rev-vdW-DF2 run on the reaction N2* → 2 N* on Mo(111) (remark: this method missed its lab check) finished: activation energy from the adsorbed reactant = 0.16 eV, apparent activation barrier, referenced to the gas-phase reactant = -1.25 eV
RPBE//rev-vdW-DF2 run on decomposition of surface-bound C₂H₄ to 2 surface-bound CH₂ fragments on the Ru(101̄1) facet finished: activation energy from the adsorbed reactant = 0.87 eV, apparent activation barrier, referenced to the gas-phase reactant = 0.10 eV